Simulation summary

* SrTi2ZrO6 in P4/mmm, pressure: 8 GPa: GGA-PBE (remark: doubtful) maximum spin magnetic moment on a single atom 0.001 μ_B
* ZrTi3CrN5 in I4mm: HSE06 maximum spin magnetic moment on a single atom 2.453 μ_B